triclinic AuAlSeS (P1̄) by PBEsol+D3 -> calculated bandgap 1.0 eV